* La<sub>2</sub>ScAlO<sub>6</sub> [#123]: PBEsol m<sub>h</sub>* (harmonic average over directions) 0.744 mₑ, G<sub>VRH</sub> 70.17 GPa, VRH-averaged elastic modulus E 187.0 GPa, elastic stiffness coefficient c<sub>11</sub> 358.2 GPa, elastic stiffness coefficient c<sub>12</sub> 97.19 GPa
* rhombohedral Ba<sub>2</sub>BiTaO<sub>6</sub>: PBEsol (remark: doubtful) m<sub>h</sub>* (harmonic average over directions) 0.411 mₑ
* CdSn<sub>3</sub>O<sub>4</sub> [#99]: LDA m<sub>h</sub>* (harmonic average over directions) 1.014 mₑ
* alpha-GaAsO4 [P3121], +2% biaxial strain in the (0001) plane: PBE (remark: doubtful) m<sub>h</sub>* (harmonic average over directions) 5.001 mₑ
* Sr2HfTiO6 [P4mm]: PBE+rVV10L m<sub>h</sub>* (harmonic average over directions) 1.341 mₑ
* CaPbTi<sub>2</sub>O<sub>6</sub> [#107]: PBE+U m<sub>h</sub>* (harmonic average over directions) 0.819 mₑ
* ordered Cd<sub>0.5</sub>Zn<sub>0.5</sub>Te [#115], +1.6% uniaxial strain parallel to [001]: MS2 m<sub>h</sub>* (harmonic average over directions) 0.199 mₑ, energy difference ΔE with respect to the unstrained lattice 0.797 meV/atom, axial stress under uniaxial loading (tensile positive) 0.550 GPa
* Lu4AlNbO10 [Cc], -3.6% biaxial strain in the (100) plane, other dimensions held: PBE (remark: doubtful) m<sub>h</sub>* (harmonic average over directions) 3.112 mₑ